First-principles data

an O vacancy with added H near the interface of amorphous La2O3 on amorphous SiO2, 0.3 Å into the amorphous SiO2 from interface 1 / HSE (remark: one site in one model; the passivant doesn't stay bonded at the defect; includes a wider rearrangement of the stack; an unsure charge correction; its depth differs with its charge; not checked against measurements) / binding energy relative to interstitial H 3.5 Å into amorphous SiO2, bound positive, Fermi level at the amorphous La2O3 valence band edge: -0.55 eV